DFT results

[PBEsol] Cu in Fm-3m, +1.5% biaxial strain in the (001) plane: density of states N(E) averaged over approximately EF ± 0.2 eV = 0.299 states/eV per atom, average electron speed at the Fermi level = 10.84 10⁵ m/s, orientationally averaged unscreened plasma frequency = 9.044 eV, ωp (basal plane) = 9.053 eV, c-axis Drude plasma frequency = 9.026 eV, direction-averaged ρλ = 6.566 10⁻¹⁶ Ω m² [observed: unstrained Cu (Fm-3m): plasma energy = 9.3 eV (optical constants), plasma energy = 9.04 eV (unscreened Drude value), plasma energy = 8.88 eV (Drude fit to measured dielectric function)]
[PBE] TiTaRu2 in P4/mmm, #123: density of states N(E) averaged over approximately EF ± 0.2 eV = 0.769 states/eV per atom, average electron speed at the Fermi level = 3.484 10⁵ m/s
[optB88-vdW] WNb in Pm-3m, #221: density of states N(E) averaged over approximately EF ± 0.2 eV = 0.560 states/eV per atom, orientationally averaged unscreened plasma frequency = 8.438 eV, direction-averaged ρλ = 6.523 10⁻¹⁶ Ω m²
[optB88-vdW] TiWN in I4_1md, #109: density of states N(E) averaged over approximately EF ± 0.2 eV = 0.573 states/eV per atom
[PBEsol] NiAs-type nickel monotelluride (remark: doubtful): density of states N(E) averaged over approximately EF ± 0.2 eV = 0.535 states/eV per atom, orientationally averaged unscreened plasma frequency = 5.964 eV
[LAK] YAuPb in F-43m, #216: density of states N(E) averaged over approximately EF ± 0.2 eV = 0.025 states/eV per atom
[LDA] CaNi2Si2 in I4/mmm, #139: density of states N(E) averaged over approximately EF ± 0.2 eV = 0.562 states/eV per atom
[WC] δ-Al3Ni2 in P-3m1, #164, under uniaxial strain of +1% in the [0001] direction: density of states N(E) averaged over approximately EF ± 0.2 eV = 0.258 states/eV per atom
[PBEsol] hexagonal rhenium diboride: density of states N(E) averaged over approximately EF ± 0.2 eV = 0.211 states/eV per atom, orientationally averaged unscreened plasma frequency = 6.138 eV, ωp (basal plane) = 4.569 eV, c-axis Drude plasma frequency = 8.441 eV, direction-averaged ρλ = 10.79 10⁻¹⁶ Ω m², (ρλ)_ab = 17.20 10⁻¹⁶ Ω m²
[PBEsol] fcc gold, at p = 6 GPa: density of states N(E) averaged over approximately EF ± 0.2 eV = 0.278 states/eV per atom, average electron speed at the Fermi level = 13.49 10⁵ m/s, arithmetic mean of the Voigt and Reuss shear moduli = 29.64 GPa, Young's modulus E in the Hill approximation = 84.90 GPa, single-crystal elastic constant C11 = 229.8 GPa, single-crystal elastic constant C12 = 198.3 GPa [observed: Au (Fm-3m) at ambient pressure: Young's modulus = 78 GPa (293 K); Au (fcc, Fm-3m) at ambient pressure: shear modulus = 27 GPa, C11 = 186 GPa (single crystal, 298 K), C12 = 157 GPa]
[PBEsol] B2 WMo in Pm-3m, #221: density of states N(E) averaged over approximately EF ± 0.2 eV = 0.535 states/eV per atom, arithmetic mean of the Voigt and Reuss shear moduli = 143.0 GPa, Young's modulus E in the Hill approximation = 370.9 GPa, single-crystal elastic constant C11 = 527.7 GPa, single-crystal elastic constant C12 = 192.6 GPa, single-crystal elastic constant C44 = 128.6 GPa
[LDA (VWN)] LaCu2 in P6/mmm, #191: density of states N(E) averaged over approximately EF ± 0.2 eV = 0.622 states/eV per atom, average electron speed at the Fermi level = 5.349 10⁵ m/s
[r2SCAN] hcp yttrium in P6_3/mmc, #194, +0.5% equibiaxial strain in (0001): density of states N(E) averaged over approximately EF ± 0.2 eV = 1.853 states/eV per atom, average electron speed at the Fermi level = 2.832 10⁵ m/s, orientationally averaged unscreened plasma frequency = 3.892 eV, ωp (basal plane) = 3.181 eV, c-axis Drude plasma frequency = 5.019 eV, direction-averaged ρλ = 10.95 10⁻¹⁶ Ω m²
[PBEsol] TaVC2 in R3m, #160, fixed TaSiC2 cell: density of states N(E) averaged over approximately EF ± 0.2 eV = 0.512 states/eV per atom, average electron speed at the Fermi level = 3.569 10⁵ m/s, orientationally averaged unscreened plasma frequency = 4.259 eV, ωp (basal plane) = 4.360 eV, c-axis Drude plasma frequency = 4.049 eV, direction-averaged ρλ = 11.83 10⁻¹⁶ Ω m²
[r2SCAN] LiAl3 in Pm-3m, #221, fixed RhAl3 cell: density of states N(E) averaged over approximately EF ± 0.2 eV = 0.284 states/eV per atom, average electron speed at the Fermi level = 12.34 10⁵ m/s
[optB88-vdW] AgCuGa in P3m1, #156: density of states N(E) averaged over approximately EF ± 0.2 eV = 0.316 states/eV per atom, average electron speed at the Fermi level = 9.777 10⁵ m/s
[PBEsol] Ga2NP in P3m1, #156, fixed Al2NP cell: density of states N(E) averaged over approximately EF ± 0.2 eV = 0.080 states/eV per atom
[PBEsol] Ni2Ga3 in P-3m1, +2% biaxial strain in the (0001) plane: density of states N(E) averaged over approximately EF ± 0.2 eV = 0.299 states/eV per atom, orientationally averaged unscreened plasma frequency = 5.366 eV, ωp (basal plane) = 5.746 eV, c-axis Drude plasma frequency = 4.512 eV, direction-averaged ρλ = 13.12 10⁻¹⁶ Ω m², (ρλ)_ab = 11.56 10⁻¹⁶ Ω m²
[r2SCAN] rock-salt TiN in Fm-3m, at 5 GPa: density of states N(E) averaged over approximately EF ± 0.2 eV = 0.401 states/eV per atom, average electron speed at the Fermi level = 7.393 10⁵ m/s
[PBE+SOC] HfTaN2 in P-6m2, #187, fixed HfMoN2 cell: density of states N(E) averaged over approximately EF ± 0.2 eV = 0.287 states/eV per atom, average electron speed at the Fermi level = 5.179 10⁵ m/s
[PBEsol] C15 LaIr2 (remark: doubtful): density of states N(E) averaged over approximately EF ± 0.2 eV = 0.536 states/eV per atom
[r2SCAN] fluorite-type niobium dihydride, under uniaxial strain of +1.2% in the [001] direction: density of states N(E) averaged over approximately EF ± 0.2 eV = 0.322 states/eV per atom, average electron speed at the Fermi level = 5.597 10⁵ m/s, orientationally averaged unscreened plasma frequency = 6.039 eV, ωp (basal plane) = 5.956 eV, c-axis Drude plasma frequency = 6.202 eV, direction-averaged ρλ = 8.166 10⁻¹⁶ Ω m²
[LDA (VWN)] B1 yttrium monosulphide, +0.8% equibiaxial strain in (001): density of states N(E) averaged over approximately EF ± 0.2 eV = 0.445 states/eV per atom, average electron speed at the Fermi level = 8.869 10⁵ m/s
[PBE] niobium(IV) carbide in P6_3/mmc, #194: density of states N(E) averaged over approximately EF ± 0.2 eV = 0.481 states/eV per atom